DFT results

NaMgGeSe₃ (C2/m, no. 12) | r²SCAN+rVV10 | D_calc 4.12 g/cm^3 | energy above the convex hull of competing phases 30 meV atom⁻¹ | cohesive energy 3.51 eV/atom
MgGa₂N₂ (P6₃/mmc, no. 194) | r2SCAN meta-GGA | D_calc 5.49 g/cm^3 | energy above the convex hull of competing phases -9 meV atom⁻¹ | cohesive energy 4.06 eV/atom